{"compound": "substitution of H3SiO4⁻ for H2O in aqueous [Ce(H2O)8]³⁺ to form [Ce(H3SiO4)(H2O)7]²⁺", "system": "ligand, in any protonation state: silicate", "method": "PBE0-D3(BJ)/SMD//B3LYP-D4 with no outer waters", "remark": "the same calculation in ωB97M-V/SMD missed its lab check; the method's mean absolute error on like measurements is 8.8 log units", "base-10 logarithm of the binding constant K at 25 °C": 12.3}